| Compound | Symmetry | System | Method | Remark | Eigenvalue of the ¹³⁹La hyperfine interaction tensor with the smallest absolute value [MHz] | ¹³⁹La A-tensor principal component (intermediate in magnitude) [MHz] | Largest-magnitude principal value of the ¹³⁹La hyperfine tensor [MHz] |
|---|---|---|---|---|---|---|---|
| hexagonal lanthanum oxide | P-3m1, no. 164 | V_{O}–Al_{La} complex, charge -1, spin 1/2, on the O site with 4 La at a mean 2.39 Å, about Cs symmetry, nucleus: La with 6 O at 2.35 to 2.86 Å, 3.83 Å from the atom with the most spin | HSE06 | hardly checked against measurements for such a metal; the orbital term is left out, and may be large; the isotropic part lacks core polarization | 117 | 126 | 139 |